Simulation summary

GW (G₀W₀@PBE) gives 2H-silicon carbide (P63mc, No. 186) a theoretical lowest direct band-gap energy E_dir of 4.954 eV. In the lab, SiC (3C, F-43m) shows a smallest direct gap of 6.0 eV (298 K).